Simulation summary

amorphous SiO2 with 4.1 OH/nm², band of the O-H stretch of OH bonded to Hf (the lower in wavenumber of 2 such; one mode per cell) at the reacting site after the step O-H* + O-Hf(OH)3* → (O)2Hf(OH)2* + H2O (earlier: HfCl4 binds at O-H and loses Cl as HCl, then H2O replaces the grafted group's Cl with OH, releasing HCl (three times)), 1.5 nm² cell by r2SCAN+rVV10 (remark: such values missed their lab check in r2SCAN+rVV10; one small patch, and a learned potential made the glass; the product may have lower forms) => harmonic vibrational wavenumber ν̃ 3831 cm-1, Morse estimate of the anharmonic vibrational wave number 3647 cm-1, harmonic band position after H → D exchange 2789 cm-1